DFT results

tetragonal Hf2N (dihafnium nitride) (P42/mnm, #136) by DFT (r2SCAN) => real part of the dielectric function at 633 nm 2.2, ε2 at 633 nm 13
hexagonal ScO (scandium(II) oxide) (P63/m, #176) by DFT (r2SCAN) => real part of the dielectric function at 633 nm 1.5, ε2 at 633 nm 7.0
hexagonal EuHg3 (P63/mmc, #194) by DFT (r2SCAN) => real part of the dielectric function at 633 nm -4.9, ε2 at 633 nm 9.0
tetragonal CaGa2Al4 (P42/mnm, #136) by DFT (r2SCAN) => real part of the dielectric function at 633 nm -23, ε2 at 633 nm 38
LaIr3Si2 (P6/mmm) by DFT (r2SCAN) => real part of the dielectric function at 633 nm 1.7, ε2 at 633 nm 17
tetragonal TaNi6In (P4/mmm, #123) by DFT (r2SCAN) => real part of the dielectric function at 633 nm -12, ε2 at 633 nm 30
monoclinic Rh4Sn3Sb (Pm, #6) by DFT (r2SCAN) => real part of the dielectric function at 633 nm 1.6, ε2 at 633 nm 20
MgNi2Ga2 (P-3m1) by DFT (r2SCAN) => real part of the dielectric function at 633 nm -2.3, ε2 at 633 nm 9.2
orthorhombic HoAl (Pbcm, #57) by DFT (r2SCAN) => real part of the dielectric function at 633 nm -3.4, ε2 at 633 nm 20
tetragonal Zr4NbTe4 (I4/m, #87) by DFT (r2SCAN) => real part of the dielectric function at 633 nm -2.0, ε2 at 633 nm 14
monoclinic Sc2Rh2Zn (C2/c, #15) by DFT (r2SCAN) => real part of the dielectric function at 633 nm 4.0, ε2 at 633 nm 20
Hf2PtN (Cmcm) by DFT (r2SCAN) => real part of the dielectric function at 633 nm 3.7, ε2 at 633 nm 16